Computed values

formula, symmetry, system, functional, result
TiCr2, Fd-3m, "Si_Ti center, 1 in 8", r2SCAN, N(E) within ~0.4 eV of E_F 0.620 states/eV per atom
B5N3As2, Cm, "Si_As center (site 1 of 2), 1 in 6", PBEsol, N(E) within ~0.4 eV of E_F 0.037 states/eV per atom
MgTiGa2, P4/mmm, -, r²SCAN+SOC, N(E) within ~0.4 eV of E_F 0.386 states/eV per atom
TiAg2Al9, P4/mmm, "Ga_Al center (site 4 of 4), 2.78% Ga", r2SCAN, N(E) within ~0.4 eV of E_F 0.393 states/eV per atom
La2Pd2Pb, P4/mbm, -, AM05, N(E) within ~0.4 eV of E_F 0.610 states/eV per atom
Zr4MoIr3, I4/mmm, "Co_Ir center (site 2 of 2), 1 in 12", PBEsol, N(E) within ~0.4 eV of E_F 0.519 states/eV per atom; degree of spin polarisation around E_F 1.38 %; total magnetic moment per cell 0.401 μ_B; largest on-site spin moment 0.398 μ_B
RuPdAs, F-43m, "As_i× center, 48-atom cell", PBEsol, N(E) within ~0.4 eV of E_F 0.402 states/eV per atom
Nb5TiC6, C2/m, "V_Nb× center (site 3 of 3), 36-atom cell", r2SCAN, N(E) within ~0.4 eV of E_F 0.286 states/eV per atom
ZnNi2Se4, I41/amd, "neutral Zn-on-Ni antisite, 28-atom cell", PBEsol, N(E) within ~0.4 eV of E_F 0.556 states/eV per atom
BaSrMgTaO6, F-43m, -, PBEsol, N(E) within ~0.4 eV of E_F 0.687 states/eV per atom
Ca2Pt4AgGa3, P-4m2, -, TM, N(E) within ~0.4 eV of E_F 0.365 states/eV per atom
MgHf4InN2, P-6m2, -, HSE06, N(E) within ~0.4 eV of E_F 0.340 states/eV per atom
Hf3Zr3CN5, Pmm2, -, PBEsol, N(E) within ~0.4 eV of E_F 0.271 states/eV per atom
Ge2SnSiC6, Cm, -, r2SCAN, N(E) within ~0.4 eV of E_F 0.180 states/eV per atom
Mn2Fe3Co, P3m1, "Ru_Co center, 1 in 6", PBEsol, N(E) within ~0.4 eV of E_F 1.163 states/eV per atom; degree of spin polarisation around E_F 48.95 %; total magnetic moment per cell 64.17 μ_B; largest on-site spin moment 2.389 μ_B
Ba2Sr8Mg, P4/mmm, -, r2SCAN, N(E) within ~0.4 eV of E_F 1.436 states/eV per atom